Be2Hg2Se3Te (space group No. 160) / PBEsol+D3(BJ)+U / volume: 23.0 Å³ per atom
1T-SnS2 / r2SCAN+rVV10 / volume: 23.1 Å³ per atom